formula	space group	system	lab value	theory	remark	result
MnPb2	I4/mcm	-	-	optPBE-vdW	not the ground state; doubtful: it includes the strain energy of another functional's geometry	formation energy 0.3 eV/atom
Ga3Ge2	R-3m	-	-	HSE06	doubtful: it relaxed to a cell whose proportions differ from the given one's by over 8%	volume 20 Å³/atom
Hf2GeSiO8	P2/m	lattice parameters set to Hf2SnSiO8 values	-	DD-RSH-CAM	-	theoretical smallest direct gap 4.326 eV
Hf2Ta2C3	C2/m	-	-	MACE-MPA-0 (machine-learned potential)	-	formation energy -0.8 eV/atom
ZrNbN	P4/nmm	-	-	PBEsol	-	lowest optical phonon at the zone centre (negative if imaginary) 133.5 cm⁻¹
rutile vanadium dioxide	-	ε_[110] = -1.5%, uniaxial	-	HSE06	-	largest spin moment on one atom 1.025 μB
Ta2Cr3Fe	R-3m	-	-	PBEsol+DMFT	-	largest lasting moment of a d shell in the paramagnet 0.640 μB; largest instantaneous moment of a d shell 1.961 μB; mass enhancement of the quasiparticles 1.371
Nb2In	I4/mmm	-	-	PBEsol	-	elastic Debye temperature 344.3 K
Zr2CrWTa4C8	P-1	+3% biaxial strain in the (001) plane, other dimensions held	-	HSE06	-	density of states within about 0.4 eV of the Fermi level 0.254 states/eV per atom; spin polarisation near the Fermi level -5.41 %; largest spin moment on one atom 2.684 μB; energy relative to the unstrained cell 44.12 meV/atom; mean in-plane stress, positive in tension 19.63 GPa
Sn2Cd4Se3Te3	Cm	-	-	GLLB-SC	-	theoretical band gap 1.2 eV
Cr2Cu3Ge	P63/mmc	-	-	PBEsol	not the ground state	formation energy 0.3 eV/atom
UCoAl	P-62m	+2.25% (0001) biaxial strain	-	PBEsol	-	density of states within about 0.2 eV of the Fermi level 1.491 states/eV per atom; spin polarisation near the Fermi level 54.01 %; largest spin moment on one atom 1.056 μB; energy relative to the unstrained cell 8.319 meV/atom; mean in-plane stress, positive in tension 3.344 GPa
RuAgF6	P-31c	at p = 20 GPa	-	r2SCAN	doubtful	hole mass (harmonic mean over directions) 0.911 m_e
CrIr7	Fm-3m	-	-	LDA	-	volume 14 Å³/atom
La4PtSeS2	Imma	Imma atomic arrangement with 62% mixed pairs	-	r2SCAN+SOC	-	density of states within about 0.4 eV of the Fermi level 0.648 states/eV per atom
Cd2Sn5S7	R3m	-	-	PBEsol	-	formation energy -0.3 eV/atom
Mg2LaAs2	P-3m1	+1.5% (0001) biaxial strain	-	HSE06	-	density of states within about 0.2 eV of the Fermi level 0.295 states/eV per atom
tetragonal barium tungstate	-	initial symmetry I41/a	formation enthalpy = -402 kcal/mol, or -2.91 eV/atom (298 K)	HSE06	doubtful: it includes the strain energy of another functional's geometry	formation energy -2.7 eV/atom
RbKSnCl6	I-4	-	-	PBEsol	-	lowest optical phonon at the zone centre (negative if imaginary) 23.33 cm⁻¹; mean electronic relative permittivity 2.945; long-wavelength refractive index (mean over directions) 1.716
delta-gallium selenide	P63mc	+2.4% shear deformation between [11-20] and [0001]	unstrained GaSe (hexagonal, P63/mmc): electron mass = 1.6 m_e (along c)	r2SCAN+D3(BJ)	-	electron effective mass 0.14 m_e
Zr3Pt2NiGe3	P3m1	-1% (11-20) biaxial strain	-	PBEsol+DMFT	-	theoretical band gap 0.8 eV
Mn2Pt10AsP	I4/mmm	spin polarisation off	-	PBEsol	-	density of states within about 0.4 eV of the Fermi level 1.426 states/eV per atom; energy relative to the ferromagnetic start 1829 meV per Mn atom
Hg4Se3S	Pm	-	-	r2SCAN+D4	-	median energy of the optical transitions 4.363 eV
Ca2N2I	C2/c	-	-	r2SCAN	-	theoretical band gap 0.0 eV
Ca3Ti2O7	Imm2	-	Ca3Ti2O7 (Cmc21): formation enthalpy = -3950.5 kJ/mol (298 K)	r2SCAN-L	doubtful: it includes the strain energy of another functional's geometry	formation energy -3.3 eV/atom
YbRh3B2	P6/mmm	-	-	PBEsol	-	volume 13 Å³/atom
weberite-type La3NbO7	Pnma	+2.4% (100) biaxial strain, out-of-plane dimension fixed	-	HISS	doubtful	electron effective mass 1.52 m_e
Ba2AuO2F	R-3m	-	-	PBEsol	-	bulk modulus 47 GPa
C11b NbSi2	I4/mmm	-	-	LDA	-	density of states within about 0.2 eV of the Fermi level 0.315 states/eV per atom; mean Fermi velocity 6.768 10⁵ m/s; energy relative to the P6422 structure 108.4 meV/atom
HfRh	Pmma	lattice parameters set to NbRh values	unstrained HfRh (phase not stated): band gap = 0 eV (a metal, no gap)	HSEsol	-	theoretical band gap 0.0 eV
POI3	Pmn21	+1.5% [001] uniaxial strain, lateral dimensions fixed	-	HSE06+D3	doubtful: the differences between the cells may be largely numerical noise or rounding	theoretical band gap 3.2 eV
HfZrTi2V2Ru2	P-4m2	-	-	HSE06	-	magnetic moment 0.0 μB/atom